Computed values

the reaction C2H6* → C2H5* + H* on Sc/Si-terminated ScSi(010) (axes c < a < b) by optB88-vdW//rev-vdW-DF2 (remark: not checked against measurements) => reaction energy with each species adsorbed separately -0.13 eV
bare GaN(10-10), band of the Mo-O stretch of O bonded to Ga and Mo (one mode per cell) at the reacting site after the step MoO2Cl2 → MoO2Cl* + Cl*, 1.0 nm² cell by r²SCAN+rVV10 (remark: not checked against measurements; the product may have lower forms) => IR intensity per cell with the field normal to the surface 2.0 km/mol